Simulation summary

When a neutral interstitial oxygen atom in RhSrNaF6 [P312, no. 149] (supercell size: 27 atoms) is calculated with OFR2, the net spin moment of the cell is 2 μB and the largest spin moment on one atom is 0.744 μB.